Sc₅AgS₈ (F4̄3m) by r2SCAN → highest infrared-active longitudinal optical mode frequency 401 1/cm
As₂TeSe₆ (C2/m) by r2SCAN+rVV10 → atomic volume 24 A^3/atom
SnV2O6 (P-31m) by r2SCAN (remark: has imaginary modes) → largest imaginary phonon frequency -445 1/cm
N-melilite (Y₂Si₃O₃N₄) by r2SCAN (remark: signs depend on the cell's orientation) → piezoelectric matrix element e14 (stress-charge form) 0.42 C m⁻², piezoelectric matrix element e36 (stress-charge form) 0.10 C m⁻²